Computed values

PET-OMat-S (machine-learned potential) gives tetragonal EuNiZnAl2 (space group #107) a minimum optical phonon frequency ω_min at the Γ point (imaginary modes negative) of 105.4 cm^-1.
HSE06 hybrid DFT gives rhombohedral BaLaTe2 (space group #166) (biaxial ε∥ = -1%, (0001) plane) a minimum optical phonon frequency ω_min at the Γ point (imaginary modes negative) of 83.43 cm^-1.